DFT results

Within vdW-DF-cx, Na2H3CO4F (space group P21/m) (-1% biaxial strain in the (010) plane) (remark: doubtful) is found to have a hole effective mass (harmonic mean over directions) of 5.460 m_0.

SnSrRb2Br6 (space group P21/c) was studied in GGA-PBE, where its hole effective mass (harmonic mean over directions) equals 0.321 m_0.